When Ru-site Cr at an ⟨a⟩ edge dislocation of the prismatic slip system in elemental ruthenium (Ru) in P6₃/mmc (dislocation with 1/3⟨11-20⟩ Burgers vector on the (1-100) slip plane, line sense along [0001], supercell length 8.5 Å per defect along the line) is calculated with PBEsol, the shortest bond length of Cr at the dislocation core is 2.46 Å, the q_Löwdin(Cr) at the dislocation core is 0.35 e, the core-centre distance of the minimum-energy site is 1.6 Å and the ΔV/V (Voronoi) of its most favorable site in the clean core is -4.3 %.
When Cr on Ga's site at the threading edge (a-type) dislocation in GaN in P63mc (Burgers vector 1/3⟨11-20⟩, line along [0001], glide plane (1-100), core structure: 5/7 ring, one defect per 10.4 Å of line) is calculated with r²SCAN, the d_min(Cr–X) in bulk, X = any neighboring atom, charge state +1 is 1.88 Å, the Löwdin atomic charge on Cr in the bulk (q = +1) is 1.35 e and the Hirshfeld μ(Cr), bulk site, charge state +1 is 1.85 μ_B.